* C12H12N6O4 (P-1): r2SCAN+rVV10 effective mass of electrons 2.10 m0
* C15H15NO6S (P-1): r2SCAN+rVV10 effective mass of electrons 9.40 m0
* orthorhombic SrCuScTeS2 (Cmcm, No. 63): r2SCAN effective mass of electrons 0.93 m0
* triclinic AgCrF6 (P-1, No. 2): r2SCAN+U+rVV10 effective mass of electrons 5.60 m0
* monoclinic MgMnCrS4 (C2/c, No. 15): r2SCAN effective mass of electrons 0.43 m0
* monoclinic lithium scandium pyrophosphate (LiScP2O7) (P21, No. 4): r2SCAN effective mass of electrons 5.60 m0
* Na3Er2TmTe6 (C2/m): r2SCAN+rVV10 effective mass of electrons 0.45 m0
* orthorhombic RbVOF3 (Pbam, No. 55): r2SCAN+U effective mass of electrons 9.40 m0
* monoclinic C16H14N2OS2 (C2, No. 5): r2SCAN+rVV10 effective mass of electrons 12.00 m0
* trigonal K4Hf5O12 (P-3m1, No. 164): r2SCAN effective mass of electrons 1.30 m0
* Rb4Ac3InO8 (R-3m): r2SCAN effective mass of electrons 0.35 m0
* Ti3V5O16 (Cm): r2SCAN+U effective mass of electrons 5.30 m0